DFT results

DFT (r2SCAN) gives Ca on Hf's site next to W on Hf's site in monoclinic HfO2 (P21/c) (in its lowest form at each charge) (remark: the supercell may bias an open shell's anisotropy; not checked against measurements) a lowest principal value of the elastic dipole (positive if it expands the crystal) (charge -2, Fermi level at the valence band top) of 4.1 eV, a middle principal value of the elastic dipole (positive if it expands the crystal) (charge -2, Fermi level at the valence band top) of 5.7 eV and a highest principal value of the elastic dipole (positive if it expands the crystal) (charge -2, Fermi level at the valence band top) of 15.1 eV. DFT (r2SCAN) predicts that the (Ge_La–Zr_La) defect complex in hexagonal lanthana (ground-state configuration in each charge state) (remark: not checked against measurements) has a lowest principal value of the elastic dipole (positive if it expands the crystal) (charge +2, Fermi level at the valence band top) of -20.2 eV, a middle principal value of the elastic dipole (positive if it expands the crystal) (charge +2, Fermi level at the valence band top) of -16.6 eV and a highest principal value of the elastic dipole (positive if it expands the crystal) (charge +2, Fermi level at the valence band top) of 4.8 eV. DD-r2SCAN gives the (Cu_Ga–Se_As) defect complex in gallium(III) arsenide (ground-state configuration in each charge state) a lowest principal value of the elastic dipole (positive if it expands the crystal) (charge -1, Fermi level at the valence band top) of -2.0 eV, a middle principal value of the elastic dipole (positive if it expands the crystal) (charge -1, Fermi level at the valence band top) of -1.4 eV and a highest principal value of the elastic dipole (positive if it expands the crystal) (charge -1, Fermi level at the valence band top) of -1.4 eV. DFT (r2SCAN) predicts that the (Al_Si–v_C) defect complex in 4H-silicon carbide (ground-state configuration in each charge state) (remark: the spin is unsure; not checked against measurements) has a lowest principal value of the elastic dipole (positive if it expands the crystal) (charge -1, Fermi level at the valence band top) of -10.6 eV, a middle principal value of the elastic dipole (positive if it expands the crystal) (charge -1, Fermi level at the valence band top) of -4.1 eV and a highest principal value of the elastic dipole (positive if it expands the crystal) (charge -1, Fermi level at the valence band top) of 18.8 eV.